{"compound": "CaMgPtGe2", "space_group": "I-4m2", "method": "DFT-PBEsol", "bulk resistivity × MFP, basal plane [10⁻¹⁶ Ω m²]": 17.84, "c-axis resistivity–mean free path product [10⁻¹⁶ Ω m²]": 21.07, "Poisson's ratio from the Hill-averaged bulk and shear moduli": 0.276, "vL (polycrystal) [km s⁻¹]": 4.526, "transverse acoustic velocity vT in polycrystalline form [km s⁻¹]": 2.519, "θD from the mean sound velocity [K]": 313.1}